PBE gives Ta7Fe6 (space group R-3m) (remark: doubtful: it includes the strain energy of another functional's geometry) a ΔHf of -0.15 eV/atom.